We ran HSE on FrLuS2 (11-20) in P63/mmc, no. 194 (film thickness 4.0 Å) and found that its calculated bandgap is 3.77 eV.

When ordered Hf0.25Zr0.75IrSb in P-42m, no. 111 is calculated with HSE12s+SOC, the calculated bandgap is 0.00 eV.

When K2RuCl4Br2 (1 0 0) in I4/mmm, no. 139 (film thickness 10.4 Å) is calculated with vdW-DF-C09, the calculated bandgap is 0.00 eV.

When CoMoAs2 in P63/mmc, no. 194 is calculated with PBEsol+DMFT, the calculated bandgap is 0.00 eV.

When Ba4AuAg2 (1 1 0) in C2/m, no. 12 (film thickness 13.8 Å) is calculated with HSE, the calculated bandgap is 0.00 eV.

When La3Pd2CuAl3 in P-62m is calculated with SOGGA, the calculated bandgap is 0.00 eV.

We ran r²SCAN on Ta2V2CN3 (11-20) in P3m1, no. 156 (film thickness 6.2 Å) and found that its calculated bandgap is 0.00 eV.

We ran DFT-LDA on SnSiGe2Se8 in C2 and found that its calculated bandgap is 1.53 eV.

When Y4SiSe3 (1 0 0) in I4/mmm, no. 139 (film thickness 14.3 Å) is calculated with HSE, the calculated bandgap is 0.00 eV.

We ran HSE on ScBiGa4Al2N8 in Pm, no. 6 and found that its calculated bandgap is 1.15 eV.

When Pt3AgAuCu2 in P1, no. 1 is calculated with HISS, the calculated bandgap is 0.00 eV.

We ran GGA-PBEsol on YLuO3 in R-3, no. 148 and found that its calculated bandgap is 4.20 eV.

We ran DD-RSH-CAM on ordered Mg0.25Hg0.25Zn0.5Te in I-4, no. 82 and found that its calculated bandgap is 1.91 eV.

We ran HSE06+D3(BJ) on Hf2VPtSe6Te2 in Pm and found that its calculated bandgap is 0.00 eV.

We ran HSE on Sr2In3 in Fdd2 and found that its calculated bandgap is 0.00 eV.

We ran evGW0@PBEsol on KSbSSe in Cm, no. 8 and found that its calculated bandgap is 1.51 eV.